Simulation summary

PBEsol gives the (001) surface of SiGe (C2/c) (7.2 Å film, hydrogen-capped) an IP of 4.49 eV. PBE gives the (100) surface of Na4ZrCO6 (C2, #5) (d_slab = 4.7 Å) an IP of 4.13 eV. PBE+D3 gives the (010) surface of BaPSe3 (P21/c, #14) (d_slab = 8.1 Å) an IP of 4.33 eV. HSE06 predicts that the (110) surface of anatase (TiO2) (d_slab = 12.0 Å) has an IP of 7.79 eV. Measurements on TiO2 (anatase, I41/amd) find an ionisation energy of 7.3 eV (valence band maximum relative to vacuum).